Compound; Symmetry; Functional; Density of states within about 0.2 eV of the Fermi level [states/eV per atom]; Spin polarisation near the Fermi level [%]; Largest spin moment on one atom [μB]
FeMn3Ni4; I4/mmm; AM05; 1.013; -35.68; 3.296